Computed values

optB88-vdW//r2SCAN+rVV10 predicts that the reaction [C4H9S]* + ZrCl4 → Cl* + [C4H9S]ZrCl3 at a full inhibitor layer of butanethiol (bound by BuSH + OH* → C4H9S* + H2O; 3.3 per nm²) on amorphous HfO2 surface bearing 6.7 OH groups per nm² (1.19 nm² cell) (remark: not checked against measurements; in the adsorbed product the ligand only bridges to the surface; one patch of a glass that a learned potential made) has a reaction energy with the products still adsorbed, referenced to the separated reactants of -1.03 eV.
r2SCAN+rVV10 gives the reaction Ru(CO)3(dmbd·H)* + H2 → RuH(CO)3* + dmbd·H2 on TiN(111), with a full layer of O in the places of the next N, and H on one O in three, carrying the product of O-H* + Ru(dmbd)(CO)3 → O-Ru(CO)3(dmbd·H)* (0.93 nm² cell) (remark: the reference surface relaxed to a lower form) a QTAIM charge of the reacting Ru atom at the transition state of 0.77 e and a QTAIM charge of the reacting C atom at the transition state of -0.24 e.